1. zinc blende CdS, molybdenum atom occupying a cadmium lattice site (Mo_Cd): HSE06 r_min(Mo–S), charge state q = +2 2.31 Å, magnitude of the Mo displacement from its lattice site for defect charge +2 0.04 Å, r_min(Mo–S), charge state q = +1 2.39 Å, magnitude of the Mo displacement from its lattice site for defect charge +1 0.08 Å, r_min(Mo–S), charge state q = 0 2.46 Å, magnitude of the Mo displacement from its lattice site for defect charge 0 0.03 Å